DFT results

Task: estimate the PBEsol result for CrV₁₁ in Cmmm, #65.
Answer: electronic DOS in a window of about ±0.4 eV centered on the Fermi energy 1.521 states/eV per atom